| Compound | System | Method | Remark | Result |
|---|---|---|---|---|
| the reaction SiN(CH3)2* → N(CH3)2* + Si* on Ru/Si-terminated CsCl-type RuSi(110) precovered with 14.4 Si per nm² | 0.97 nm² cell | harmonic transition-state theory on optB88-vdW//rev-vdW-DF2 | the same calculation in rev-vdW-DF2 missed its lab check on clean surfaces' barriers; the surface itself rearranges; an adsorbed state may be short-lived | 300 °C reverse rate constant per site at unit coverages, log10(k/s⁻¹) 3.2 |
| the reaction Ru(C2H5)Cl(CO)3* + H* → RuCl(CO)3* + C2H6* on Al/Ru-terminated RuAl(110) | - | harmonic transition-state theory on optB88-vdW//rev-vdW-DF2 | the same calculation in rev-vdW-DF2 missed its lab check on barriers | 300 °C reverse rate constant per site at unit coverages, log10(k/s⁻¹) -3.3 |
| the reaction SiH2Cl2* → SiHCl2* + H* on Co/Si-terminated CoSi(100) precovered with 3.2 Me-amd per nm² | 1.56 nm² cell, Me-amd: N,N'-dimethylacetamidinate | harmonic transition-state theory on rev-vdW-DF2 | this method missed its lab check on clean surfaces' barriers; the layer rearranges into a lower form than its reference; the layer has a lower arrangement that the search missed; only an estimate, as no saddle converged | 300 °C reverse rate constant per site at unit coverages, log10(k/s⁻¹) 8.2 |
| reaction Ti(N(CH3)2)3(NH2)(Cp)* → Ti(N(CH3)2)3(Cp)* + NH2* on N/Ti-terminated TiN(100) | - | harmonic transition-state theory on r2SCAN+rVV10//rev-vdW-DF2 | the same calculation in rev-vdW-DF2 missed its lab check on barriers | 300 °C reverse rate constant per site at unit coverages, log10(k/s⁻¹) 7.7 |
| surface reaction N2O* → NO* + N* on the (110) face of molybdenum with 1.1 preadsorbed C6H5CH3 per nm² | slab cell with a surface area of 1.75 nm² | harmonic transition-state theory on RPBE//rev-vdW-DF2 | - | 300 °C reverse rate constant per site at unit coverages, log10(k/s⁻¹) -7.0; decadic logarithm of the reactive sticking coefficient at 300 °C in the absence of blocking by the layer 0.0 |
| reaction CO2* → CO* + O* on Si-terminated tetragonal MoSi2(112) precovered with 9.7 CO per nm² | slab cell with a surface area of 1.24 nm² | harmonic transition-state theory on optB88-vdW//rev-vdW-DF2 | the same calculation in rev-vdW-DF2 missed its lab check on clean surfaces' barriers; the surface itself rearranges; the layer rearranges into a lower form than its reference; an adsorbed state may be short-lived; the layer has a lower arrangement that the search missed; the layer rearranges into a higher form than its reference, and a lower one may exist; may include a further rebuilding of the surface; the products may have a lower form, or attract; may be too fast, as any rise to the separated fragments isn't counted | 300 °C reverse rate constant per site at unit coverages, log10(k/s⁻¹) 13.1 |
| transformation of surface-bound MoO(NH3)Cl4 into surface-bound MoO(HCl)(NH2)Cl3 on the Mo/N-terminated (001) facet of β-phase Mo2N | - | harmonic transition-state theory on RPBE//rev-vdW-DF2 | - | log₁₀ of the backward rate constant kb (s⁻¹) at 300 °C 10.2 |
| reaction Ir(C2H4)2(acac)* + O* → Ir(CH3C(O)CHC(CH2)O)(C2H4)2* + OH* on Ir(100) | acac: acetylacetonate | harmonic transition-state theory on rev-vdW-DF2 | this method missed its lab check on barriers; a bond is so stretched that an adsorbate may be little more than its pieces | 300 °C reverse rate constant per site at unit coverages, log10(k/s⁻¹) -1.6 |
| SiH3SiHSiH3* → SiH3SiH* + SiH3* on TiSi(210) (Si-term., b < c < a) | - | harmonic transition-state theory on r2SCAN+rVV10//rev-vdW-DF2 | the same calculation in rev-vdW-DF2 missed its lab check on barriers | 300 °C reverse rate constant per site at unit coverages, log10(k/s⁻¹) 10.1 |
| the reaction CH3* → CH2* + H* on Si-terminated NbSi2(10-12) precovered with 7.8 CH3 per nm² | 1.53 nm² cell | harmonic transition-state theory on RPBE//rev-vdW-DF2 | the surface itself rearranges; an adsorbed state may be short-lived; the layer rearranges into a higher form than its reference, and a lower one may exist; may include a further rebuilding of the surface | 300 °C reverse rate constant per site at unit coverages, log10(k/s⁻¹) 6.5 |
| elementary step SiH2I2* → SiHI2* + H* on Mo3Si(110) (Si termination) with CO pre-adsorbed at 3.0 per nm² | slab cell with a surface area of 1.35 nm² | harmonic transition-state theory on optB88-vdW//rev-vdW-DF2 | the same calculation in rev-vdW-DF2 missed its lab check on clean surfaces' barriers | 300 °C reverse rate constant per site at unit coverages, log10(k/s⁻¹) 9.3; decadic logarithm of the reactive sticking coefficient at 300 °C in the absence of blocking by the layer 0.0 |
| the reaction Hf(NH3)Cl2* → Hf(NH3)Cl* + Cl* on Hf/N-terminated HfN(100) | - | harmonic transition-state theory on rev-vdW-DF2 | this method missed its lab check on barriers; a lower minimum than the products' lies just after the saddle | 300 °C reverse rate constant per site at unit coverages, log10(k/s⁻¹) 11.1 |
| reaction Rh(EtCp)(chd)* + O* → Rh(cyclo[C(CHCH3)CHCHCHCH])(chd)* + OH* on Rh(100) | chd: 1,3-cyclohexadiene | harmonic transition-state theory on r2SCAN+rVV10//rev-vdW-DF2 | the same calculation in rev-vdW-DF2 missed its lab check on barriers; a bond is so stretched that an adsorbate may be little more than its pieces; an adsorbate's ring lies on the surface, and has nearly left its metal | 300 °C reverse rate constant per site at unit coverages, log10(k/s⁻¹) -25.0 |
| reaction Si3H8* → SiH3SiHSiH3* + H* on Si-terminated CoSi2(111) precovered with 2.7 Me-amd per nm² | 1.49 nm² cell, Me-amd: N,N'-dimethylacetamidinate | harmonic transition-state theory on r2SCAN+rVV10//rev-vdW-DF2 | the same calculation in rev-vdW-DF2 missed its lab check on clean surfaces' barriers; the layer rearranges into a lower form than its reference; the layer has a lower arrangement that the search missed; the surface itself rearranges; the layer rearranges into a higher form than its reference, and a lower one may exist | 300 °C reverse rate constant per site at unit coverages, log10(k/s⁻¹) 0.4 |
| the reaction Al(CH3)3* → Al(CH3)2* + CH3* on Al/Ni-terminated NiAl(110) precovered with 3.2 PF3 per nm² | 0.94 nm² cell | harmonic transition-state theory on optB88-vdW//rev-vdW-DF2 | the same calculation in rev-vdW-DF2 missed its lab check on clean surfaces' barriers | 300 °C reverse rate constant per site at unit coverages, log10(k/s⁻¹) 7.8; decadic logarithm of the reactive sticking coefficient at 300 °C in the absence of blocking by the layer -3.5 |
| elementary step HCOOH* → CHOH* + O* on EtCp-covered Ru(10-15) (1.8 EtCp nm⁻²) | slab cell with a surface area of 1.69 nm² | harmonic transition-state theory on optB88-vdW//rev-vdW-DF2 | the same calculation in rev-vdW-DF2 missed its lab check on clean surfaces' barriers | 300 °C reverse rate constant per site at unit coverages, log10(k/s⁻¹) -1.5 |